Calculated properties

the reaction CH3C(CH)OH* + O* → CH3C(C)OH* + OH* on Ru(0001); harmonic transition-state theory on rev-vdW-DF2 (remark: this method missed its lab check on barriers); log10 of the forward rate constant in s⁻¹ (200 °C, per site at unit coverages): 1.0; log10 of the forward rate constant in s⁻¹ (300 °C, per site at unit coverages): 3.3; log10 of the forward rate constant in s⁻¹ (400 °C, per site at unit coverages): 4.9; log10 of the backward rate constant in s⁻¹ (300 °C, per site at unit coverages): 4.4
H2(a) → 2 H(a) over Mo(110) predosed with H to 10.7 atoms/nm², 1.12 nm² surface supercell; harmonic transition-state theory on optB88-vdW//rev-vdW-DF2 (remark: the same calculation in rev-vdW-DF2 missed its lab check on clean surfaces' barriers; it may split as it lands); log10 of the forward rate constant in s⁻¹ (200 °C): 13.0; log10 of the forward rate constant in s⁻¹ (300 °C): 12.9; log10 of the forward rate constant in s⁻¹ (400 °C): 12.9